DFT results

We ran r2SCAN on HSE06 geometries on the V_{O}-W_{Hf} associate in m-HfO2 (charge -1, spin 3/2, on the O site with 3 Hf at a mean 2.08 Å, about C1 symmetry, nucleus: O with 1 W at 2.13 Å and 3 Hf at 2.13 to 2.21 Å, 2.13 Å from the atom with the most spin) (remark: in a test radical the isotropic part was over 25% off the all-electron value) and found that its ¹⁷O isotropic hyperfine coupling constant is -6.66 MHz and its uniaxial hyperfine constant b of the oxygen-17 nucleus (A∥ = a + 2b) is 2.49 MHz.
We ran r2SCAN on HSE06 geometries on the Y_{Al}-C_{O} associate in alpha-Al2O3 (charge +3, spin 1/2, about C1 symmetry, nucleus: O with 4 Al at 1.84 to 1.96 Å, 2.52 Å from the atom with the most spin) (remark: in a test radical the isotropic part was over 25% off the all-electron value) and found that its ¹⁷O isotropic hyperfine coupling constant is -16.7 MHz and its uniaxial hyperfine constant b of the oxygen-17 nucleus (A∥ = a + 2b) is -6.59 MHz.